At the r2SCAN level, the Sn_C defect in Ti2AlC in P6_3/mmc, #194 (remark: not checked against measurements) shows a dissolution energy of Sn with bulk Sn and diamond as reference states of 7.49 eV. At the RPBE on r²SCAN geometries level, the Zr_W defect in WSi2 in I4/mmm, #139 (remark: not checked against measurements; may not be converged with the cell's size) shows a heat of solution of zirconium (references: bulk Zr and bulk W) of 0.30 eV. At the RPBE on r²SCAN geometries level, Cd on N's site in TaN in P-6m2 (rich limits set by the pure elements or spontaneous vacancies, ignoring other compounds) (remark: not checked against measurements; a structure wasn't relaxed in its final electronic state; may not be converged with the cell's size) shows a Cd impurity formation energy in the Ta-rich limit, referenced to bulk Cd of 10.88 eV and a Cd impurity formation energy in the N-rich limit, referenced to bulk Cd of 12.77 eV. At the optB86b-vdW on r²SCAN geometries level, the Ni_Hf defect in Hf in P6_3/mmc, #194 (remark: not checked against measurements) shows a solution energy of Ni relative to bulk Ni of 0.44 eV. At the PBEsol on r²SCAN geometries level, an Al atom inserted into amorphous HfAl2O5 (charge q = +3, EF − E_VBM = Eg/2, mean of the per-cell minimum-energy sites) (remark: not checked against measurements; a learned potential made the glass; the glass settled further in some cells) shows a solution energy referenced to bulk Al of -3.05 eV and an incorporation energy relative to an isolated Al atom of -6.86 eV. At the DD-PBE0 on r²SCAN geometries level, Ti_i in CDO (SiCOH), CH3/Si = 2/3 (charge q = +2, EF − E_VBM = Eg/2, mean of the per-cell minimum-energy sites) (remark: not checked against measurements; the glass is a bond-switching model) shows an incorporation energy relative to an isolated Ti atom of -3.78 eV. According to HSE06 on r²SCAN geometries, an Ti atom inserted into amorphous Si3N4 (charge q = +2, EF − E_VBM = Eg/2, mean of the per-cell minimum-energy sites) (remark: not checked against measurements; a learned potential made the glass; the guest binds to a flaw of the glass in some cells; charge or spin leaves the guest in some cells; this method may prefer other sites) has an incorporation energy relative to an isolated Ti atom of -4.40 eV. According to r2SCAN, interstitial Rh in TiN in Fm-3m (remark: not checked against measurements) has a solution energy of Rh relative to bulk Rh of 9.43 eV. At the r²SCAN+rVV10 on rescaled r²SCAN geometries level, the C_i defect in Au in Fm-3m, #225 (C at the most stable site, with 4 Au neighbors, diamond reference) (remark: the same calculation in r2SCAN missed its lab check on heats of solution) shows a solution energy E_sol excluding zero-point energy of 4.32 eV. At the PBEsol on r²SCAN geometries level, an Nb atom inserted into amorphous Cu50Zr50 (seeded in the largest open-volume sites and relaxed, site-averaged) (remark: not checked against measurements; a learned potential made the glass) shows a solution energy referenced to bulk Nb of 1.01 eV. According to optB86b-vdW on r²SCAN geometries, Ga on Al's site in Ti2AlN in P63/mmc (remark: not checked against measurements) has a heat of solution of gallium (references: bulk Ga and bulk Al) of -0.13 eV. According to RPBE on r²SCAN geometries, Ca on Ni's site in Ni3Si in Pm-3m (remark: not checked against measurements) has a heat of solution of calcium (references: bulk Ca and bulk Ni) of 2.87 eV. According to optB86b-vdW on r²SCAN geometries, the Nb_Al defect in Ni2Al3 in P-3m1, #164 (most stable of the symmetry-inequivalent sites, chemical-potential limits from the pure elements or the onset of spontaneous vacancies, other compounds neglected) (remark: not checked against measurements) has a Nb impurity formation energy in the Ni-rich limit, referenced to bulk Nb of 0.68 eV and a Nb impurity formation energy in the Al-rich limit, referenced to bulk Nb of 1.71 eV. According to PBEsol on rescaled r²SCAN geometries, F trapped at a vacancy of W in W2C in P-31m (F next to 3 W and 1 C, including the vacancy's formation, F taken from F2 gas, removed W referred to the pure element) (remark: not checked against measurements) has a solution energy E_sol excluding zero-point energy of 0.20 eV and a zero-point-corrected dissolution energy (zero-point term from r²SCAN) of 0.23 eV. According to r2SCAN, Cd on Ti's site in TiAl3 in I4/mmm (rich limits set by the pure elements or spontaneous vacancies, ignoring other compounds) (remark: not checked against measurements) has a Cd impurity formation energy in the Ti-rich limit, referenced to bulk Cd of 2.94 eV and a Cd impurity formation energy in the Al-rich limit, referenced to bulk Cd of 1.20 eV. According to r²SCAN+rVV10 on r²SCAN geometries, an extra Pd atom in hydrogenated amorphous silicon nitride (SiN:H) with 20% H (charge 0, mean over cells' lowest sites) (remark: not checked against measurements; the glass is a bond-switching model; the guest binds to a flaw of the glass in some cells) has a solution energy referenced to bulk Pd of 1.03 eV and an incorporation energy relative to an isolated Pd atom of -3.41 eV. At the PBEsol on r²SCAN geometries level, Pt on N's site in VN in P-6m2 (remark: not checked against measurements; may not be converged with the cell's size) shows a solution energy of Pt relative to bulk Pt and N2 of 10.19 eV. According to HSE06 on r²SCAN geometries, an Ta atom inserted into amorphous Al2O3 (charge q = +2, EF − E_VBM = Eg/2, mean of the per-cell minimum-energy sites) (remark: not checked against measurements; a learned potential made the glass) has an incorporation energy relative to an isolated Ta atom of -6.31 eV. According to PBEsol on r²SCAN geometries, an Be atom inserted into amorphous W64B20N16 (seeded in the largest open-volume sites and relaxed, site-averaged) (remark: not checked against measurements; a learned potential made the glass) has a solution energy referenced to bulk Be of -0.42 eV. At the r2SCAN level, the bound H–vacancy pair, with the vacancy on the Ta site, in TiTaN2 in I4_1/amd, #141 (H coordinated to 1 N, one Ti atom shifted from its own site onto the Ta sublattice, vacancy formation energy included, H referenced to H2 gas and removed Ta to elemental Ta) (remark: not checked against measurements; the real crystal is probably full of vacancies, unlike this ideal one) shows a solution energy E_sol excluding zero-point energy of 0.21 eV and a zero-point-corrected energy of solution ΔE_sol of 0.37 eV. At the rev-vdW-DF2 on r²SCAN+rVV10 geometries level, one Ne atom in Al3O3N in the amorphous state (most favorable site in one cell, center to nearest glass atom 2.51 Å before insertion, shortest contact after insertion 2.61 Å for Ne–O) (remark: not checked against measurements; a learned potential made the glass) shows an insertion energy (from the gas phase, negative when bound) of 0.29 eV. At the DD-PBE0 on r²SCAN geometries level, an Co atom inserted into amorphous GeS2 (charge state 0, averaged over the lowest-energy site in each cell) (remark: not checked against measurements; a learned potential made the glass; the guest binds to a flaw of the glass in some cells) shows an incorporation energy relative to an isolated Co atom of -4.33 eV. At the PBE0-D3(BJ) on r²SCAN+rVV10 geometries level, one HCl molecule in GeS2 in the amorphous state (most favorable site in one cell, center to nearest glass atom 3.18 Å before insertion, shortest contact after insertion 2.30 Å for H–S) (remark: not checked against measurements; a learned potential made the glass; for the intact gas, which may also react with the glass) shows an insertion energy (from the gas phase, negative when bound) of -0.45 eV. At the PBEsol on r²SCAN geometries level, an Ga atom inserted into amorphous HfO2 (charge q = +2, EF − E_VBM = Eg/2, mean of the per-cell minimum-energy sites) (remark: not checked against measurements; a learned potential made the glass; charge or spin leaves the guest in some cells) shows a solution energy referenced to bulk Ga of 0.49 eV and an incorporation energy relative to an isolated Ga atom of -2.58 eV.